formula; space group; case; method; energy relative to the P-3m1 order with 0% unlike pairs [meV/atom]
trigonal ScTiPbN; P3̄m1; P3̄m1 configuration, 17% heteroatomic pairs; MACE-MPA-0 (machine-learned potential); -14.63
hexagonal TiNbAlC; P6₃mc; -; SevenNet-0 (machine-learned potential); -23.68